DFT results

Formula; Space group; experiment; Method; Result
tetragonal F₅GaIn₂; P4/mmm; -; DFT-r2SCAN; "density 4.41 g/cm³; energy above competing phases 77 meV/atom; cohesive energy 3.82 eV/atom"
rhombohedral Rb₂Se₉Y₈; R3̄m; -; DFT-r2SCAN; "density 5.07 g/cm³; energy above competing phases 21 meV/atom; cohesive energy 4.90 eV/atom; states at Fermi level 0.41 per eV per atom"
tetragonal lithium iron(III) oxide; P4₁2₁2; LiFeO2 (cubic, Fm-3m): density 4.368 g/cm³ (single crystal); DFT-PBE; "density 3.37 g/cm³; energy above competing phases 9 meV/atom; cohesive energy 4.85 eV/atom"
rhombohedral CrNiO₃; R3c; -; r2SCAN+rVV10; "density 5.71 g/cm³; energy above competing phases 21 meV/atom; cohesive energy 5.25 eV/atom"